{"formula": "hexagonal RhY2Si3", "sg": "P6_3/mmc", "xc": "r²SCAN", "bare Drude plasma energy [eV]": 2.86, "lowest-energy plasmon [eV]": 16.16, "αs (opaque sample) [%]": 49, "T_vis of a 10 nm film [%]": 26, "spectral width of the hyperbolic regime [eV]": 0.00, "average imaginary part of the interband relative permittivity (800–2500 nm)": 24}